Simulation summary

Si(100)(2×1)-H, one H atop each dimer atom, etch step (*Si)2(*SiH)SiF + HF(g) → (*Si)2SiF2 + *SiH2 (HF breaking the Si-Si dimer bond), 1.18 nm² cell / HSE06-D3(BJ)//r²SCAN+rVV10 (remark: not checked against measurements) / E_ads before reaction (negative = bound) -0.33 eV / product energy with respect to the separated reactants -1.38 eV
amorphous SiO2 with a surface OH density of 4.1 nm⁻², etch step (*O)3SiF + COF2(g) → (*O)2SiF2 + *OCOF (COF2 breaking the Si-O back bond), at the Si that starts bonded to F at 1.58, O at 1.60, O at 1.61 and O at 1.63 Å, whose 1.63 Å bond breaks, 1.45 nm² cell / rev-vdW-DF2//r²SCAN+rVV10 (remark: not checked against measurements; one patch of a glass that a learned potential made; one site of one small amorphous model; the reference surface relaxed to a lower form; the surface is metastable, as it has a lower form) / adsorption energy E_ads before reaction (negative = exothermic) -0.41 eV / energy of reaction (infinitely separated reactants to product) -1.63 eV
clean Si(001)-(2×1) with one Ge atom in the nearest equivalent top-layer site not bonded to the reaction site, reaction SiH2Cl2(g) → SiHCl2* + H* (dissociative adsorption) at the two atoms of one dimer (bare Si and bare Si), 2.36 nm² cell / HSE06-D3(BJ)//r²SCAN+rVV10 (remark: not checked against measurements) / E_ads before reaction (negative = bound) -0.65 eV / E_rxn (product vs. separated reactants) -2.49 eV